DFT results

- α-AlF3(01-12), 5c site, reaction Al* + 3 F* + CH3SH(g) → Al vacancy + AlF2(SCH3)(g) + HF(g) at a top Al atom (originally bonded to 5 F), 1.92 nm^2 surface supercell: HSE06-D3(BJ)//r2SCAN+rVV10 (remark: r2SCAN+rVV10 missed its lab check on which materials etch) energy change of the overall reaction per etched atom 5.86 eV
- GaF3(01-12) surface at a six-coordinate site, reaction Ga* + 3 F* + CH4(g) → Ga vacancy + GaF2(CH3)(g) + HF(g) at a top Ga atom (originally bonded to 6 F), 2.01 nm^2 surface supercell: r2SCAN+rVV10 (remark: this method missed its lab check on which materials etch) energy change of the overall reaction per etched atom 5.22 eV
- β-ZrF4(100), reaction Zr* + 4 F* + 3 Al(CH3)3(g) → Zr vacancy + ZrF(CH3)3(g) + 3 AlF(CH3)2(g) at a top Zr atom (originally bonded to 6 F), 1.54 nm² cell: r2SCAN+rVV10 (remark: this method missed its lab check on which materials etch) energy change of the overall reaction per etched atom 4.37 eV
- HfF4 in amorphous form, reaction Hf* + 4 F* + SiBr4(g) → Hf vacancy + HfF3Br(g) + SiFBr3(g) at a top Hf atom (originally bonded to 6 F), 1.39 nm^2 surface supercell: ωB97M-V//r2SCAN+rVV10 (remark: r2SCAN+rVV10 missed its lab check on which materials etch; one site of one small amorphous model) energy change of the overall reaction per etched atom 2.69 eV